DFT results

With PBEsol + dilute-defect thermodynamics, we obtain for AuAl (space group P2<sub>1</sub>/m) (0.2 at% Al above stoichiometry, axes chosen so that β = 92°) (remark: the same calculation in r2SCAN missed its lab check on diffusion in compounds; a lower path may exist) an effective activation energy at 300 °C of diffusion by the Au vacancy, formation plus migration (across (100)) of 1.75 eV, an effective activation energy at 300 °C of diffusion by the Al antisite-vacancy pair, formation plus migration (across (100)) of 1.64 eV, an effective activation energy at 300 °C of diffusion by the Au antisite-vacancy pair, formation plus migration (across (100)) of 4.25 eV, an effective activation energy at 300 °C of diffusion by the divacancy, formation plus migration (across (100)) of 2.52 eV and an effective activation energy at 300 °C of diffusion by the Al interstitial, formation plus migration (across (100)) of 2.00 eV.